DFT results

compound	case	method	remark	result
one Xe atom on suspended monolayer graphene with a mono-H-terminated V6 vacancy (6 terminated rim atoms)	transition-state structure for through-plane transport	r2SCAN+rVV10	-	pore expansion (mean in-plane displacement of the nearest atoms away from the guest) 0.22 Å
isolated Cl2 molecule on defect-free, free-standing hexagonal bilayer SiO2	trapped in its well within the hole	r2SCAN+rVV10	-	pore dilation, mean in-plane movement of the nearest O atoms away from the guest 0.04 Å; pore dilation, mean in-plane movement of the nearest Si atoms away from the guest 0.01 Å
one Ne atom on free-standing monolayer h-BN with a four-atom hole (one N and its three neighbours) whose 6 rim atoms each carry one H	transition-state structure for through-plane transport	r2SCAN+rVV10	-	pore dilation, mean in-plane movement of the nearest H atoms away from the guest 0.07 Å
one Ne atom interacting with a free-standing 1H-WSe2 monolayer containing one V_Se on its top face	transition-state structure for through-plane transport	r2SCAN+rVV10	bonds of the sheet break open; new bonds form within the sheet	pore dilation, mean in-plane movement of the nearest Se atoms away from the guest 0.60 Å; maximal single-atom displacement in the host sheet 1.64 Å; sheet deformation energy 5.39 eV; total m_spin 0.00 Bohr magnetons
single O2 molecule on a free-standing h-BN monolayer containing a ten-atom hole of two fused rings, with one H on each of its 8 rim atoms	transition state for passage through the defect, whose two faces differ after relaxation, one taken as the upper	r2SCAN+rVV10	the molecule can also react with the sheet	pore expansion (mean in-plane displacement of the nearest atoms away from the guest) 0.08 Å; maximal single-atom displacement in the host sheet 0.94 Å; sheet deformation energy 0.09 eV; total m_spin 2 Bohr magnetons